DFT-PBEsol predicts that Al₂GaB₃N₆ (P31m) has a bulk modulus of 250 GPa.
DFT-PBEsol gives Hf3Zr5Au8In4 (Amm2) a bulk modulus of 143 GPa.
MACE-MPA-0 (machine-learned potential) gives V2WSi3Ge3 (C2) a bulk modulus of 200 GPa.
DFT-PBEsol predicts that TiNi₃Al₄ (I4/mmm) has a bulk modulus of 147 GPa.
DFT (LDA) gives GeGaSbSe (P3m1) (remark: doubtful: it relaxed to a cell whose proportions differ from the given one's by over 8%) a bulk modulus of 34 GPa.
PET-OMAD-S+D3(BJ) (machine-learned potential) predicts that AuHgS (C2/m) (remark: doubtful: it relaxed to a cell whose proportions differ from the given one's by over 8%) has a bulk modulus of 40 GPa.
DFT-r2SCAN gives Ru₄Bi₇Pb (Cm) a bulk modulus of 98 GPa.
PET-OMAD-S (machine-learned potential) predicts that Ta6WMo5 (Immm) has a bulk modulus of 218 GPa.
PET-MAD-S 1.6 (machine-learned potential) predicts that CaZnSn (F4̄3m) has a bulk modulus of 46 GPa.
DFT-PBEsol predicts that Cd₂ZnSeTe₂ (Cm) has a bulk modulus of 48 GPa.
PET-OMat-S (machine-learned potential) predicts that ScPtNiSn (F4̄3m) has a bulk modulus of 133 GPa.
DFT-r2SCAN gives MgZn₃Se₂S₂ (Cmm2) a bulk modulus of 67 GPa.
DFT-PBEsol gives Ca₃Zn₂Si₄ (C2/m) a bulk modulus of 64 GPa.
vdW-DF-cx predicts that Ti₆TlSnC₂ (Fm3̄m) has a bulk modulus of 157 GPa.
DFT-PBEsol predicts that ZnSnPSb (Cc) has a bulk modulus of 58 GPa.
DFT-PBEsol predicts that Pt2CuZn (I4/mmm) has a bulk modulus of 214 GPa.
EAM (force field) predicts that Ag8Cu (P-1) has a bulk modulus of 107 GPa.
PET-MAD-S 1.6 (machine-learned potential) gives V₃Pd₆Cu₂Ag (Cmmm) a bulk modulus of 146 GPa.
MACE-MPA-0 (machine-learned potential) gives Cd₂Hg₂ZnSe₃S₂ (Cm) a bulk modulus of 45 GPa.
GFN1-xTB (tight binding) gives ordered AlAs₀.₂₅P₀.₇₅ (Pm3̄m) a bulk modulus of 90 GPa.
PET-MAD-S 1.6 (machine-learned potential) gives CdHg₂Zn₂Se₅ (R3m) a bulk modulus of 51 GPa.
DFT-PBEsol gives TiTa₂Ge₆ (C222) a bulk modulus of 155 GPa.
PET-OMat-S (machine-learned potential) predicts that Ca₃Au₃PSb₂ (P6̄2m) has a bulk modulus of 61 GPa.
SevenNet-l3i5 (machine-learned potential) gives BaPbAl₄O₈ (Pm) a bulk modulus of 71 GPa.
Stillinger-Weber (force field) predicts that CdHg₂Zn₂S₅ (Cm) has a bulk modulus of 73 GPa.
DFT-PBEsol gives HfNiSi₃ (Cmmm) a bulk modulus of 162 GPa.
DFT-PBEsol gives Na2TiTeO6 (R-3) a bulk modulus of 151 GPa.
PET-OMAD-S+D3(BJ) (machine-learned potential) gives K₅RbBr₆ (Cm) a bulk modulus of 18 GPa.
DFT-PBEsol predicts that Sc₄Ru₃Fe (I4/mmm) has a bulk modulus of 135 GPa.
DFT-PBEsol predicts that Pt₄Ni₅PdCu₂ (I4mm) has a bulk modulus of 227 GPa.
DFT-PBEsol predicts that In₄PAs₂Sb (I4̄2m) has a bulk modulus of 54 GPa.
MACE-MPA-0 (machine-learned potential) predicts that Y₃Ni₂CuAl₃ (P6̄2m) has a bulk modulus of 83 GPa.